Computed values

scheelite strontium tungstate, substitutional copper impurity at the tungsten site, 1 in every 8 substituted by r2SCAN (remark: doubtful) -> calculated max. energy gap near EF 2.876 eV
MnBiAsO5 [P-1] by HSE06 -> calculated max. energy gap near EF 3.799 eV, calculated HOMO-LUMO gap 3.799 eV, largest local spin magnetic moment μ_spin 4.403 μ_B
Y2C3N6 [C2/m], substitutional chlorine impurity at the nitrogen site (site 3 of 3), 4.17% Cl doping by DD-RSH-CAM -> calculated max. energy gap near EF 4.705 eV, calculated HOMO-LUMO gap 4.705 eV
Ge2Si5 [I-4m2], substitutional tin impurity at the germanium site (site 2 of 2), 25% Sn doping by rev-vdW-DF2 -> calculated max. energy gap near EF 0.298 eV, calculated HOMO-LUMO gap 0.298 eV
BaLaZnNbO6 [P1], neutral missing oxygen atom (site 2 of 6), supercell size: 40 atoms by HSE06 -> calculated max. energy gap near EF 2.540 eV, calculated HOMO-LUMO gap 2.540 eV
ZrGeO4 [I41/a], Co substituting for Zr, 25% Co by DD-r²SCANH -> calculated max. energy gap near EF 3.299 eV, calculated HOMO-LUMO gap 2.459 eV, M_tot per cell 5 μ_B, largest local spin magnetic moment μ_spin 3.420 μ_B
BiAlO3 [P4mm], substitutional antimony impurity at the bismuth site, 1 in every 8 substituted by HSE06 -> calculated max. energy gap near EF 2.698 eV, calculated HOMO-LUMO gap 2.698 eV
rhombohedral Sb2Te3 [R-3m] by HSE06 -> calculated max. energy gap near EF 0.524 eV, calculated HOMO-LUMO gap 0.524 eV [observed: band gap = 0.3 eV (300 K)]
Na5MoNO4 [Cmcm], substitutional sulfur impurity at the nitrogen site, 1 in every 4 substituted by RS-DDH -> calculated max. energy gap near EF 3.379 eV, calculated HOMO-LUMO gap 3.379 eV, M_tot per cell 1 μ_B
ordered Mg0.25Cd0.5Zn0.25Se [P-42m], neutral magnesium-on-zinc antisite defect, supercell size: 32 atoms by PBEsol -> calculated max. energy gap near EF 1.188 eV, calculated HOMO-LUMO gap 1.188 eV
ZnIn5As5Sb [Fmm2], intermediate pair by HSE06 -> calculated max. energy gap near EF 0.318 eV, calculated HOMO-LUMO gap 0.000 eV
double perovskite Cs2NaSbCl6 [Fm-3m], neutral native sodium interstitial, supercell size: 30 atoms by LDA -> calculated max. energy gap near EF 2.071 eV, calculated HOMO-LUMO gap 0.462 eV